Calculated properties

hexagonal ordered TaW0.5Mo0.5Se4 (No. 187), Sb substituting for Se (site 2 of 4), 1 in 32; r2SCAN+D3(BJ); lattice constant a 3.382 Å; lattice constant c 25.95 Å; mean distance from the doped site to its 3 nearest neighbours 2.747 Å; change in volume per atom 0.503 %
CrPd2Au6 (C2/m), (010) surface, 4.0 Å film; r2SCAN (remark: not the ground state); mean distance to the nearest neighbour 2.743 Å; distance between the film's outermost nuclei 2.076 Å; shortest distance between two atoms 2.659 Å
Mn2AgAl3 (P4/mmm), (101) surface, 10.7 Å film; r2SCAN; mean distance to the nearest neighbour 2.657 Å; distance between the film's outermost nuclei 9.908 Å; shortest distance between two atoms 2.612 Å
hexagonal intermetallic CaZnSn (No. 186), (10-10) surface plane, 12.0 Å film; PBEsol; surface energy 1.3 J/m²